{"formula": "gas-phase reaction AsCl2I → AsCl2 + I", "xc": "PBE0-D3(BJ)", "interatomic distance from arsenic to the iodine atom of the leaving ligand in the reactant [Å]": 2.548, "total Mayer-Wiberg bond order to the leaving ligand": 1.00, "k_rel (relaxed force constant) of the bond undergoing dissociation [N/m]": 153, "Σq_Bader over the atoms of the leaving ligand, reactant state [e]": -0.21, "electronic bond dissociation energy without fragment relaxation [kJ mol⁻¹]": 223}